Computed values

When Si2CGe (P3m1) (+1.6% biaxial strain in the (11-20) plane, other dimensions held) is calculated with PBE, the density of states within about 0.2 eV of the Fermi level is 0.187 states/eV per atom.
When corundum-type O3Ti2 is calculated with r2SCAN+rVV10, the density of states within about 0.2 eV of the Fermi level is 0.516 states/eV per atom.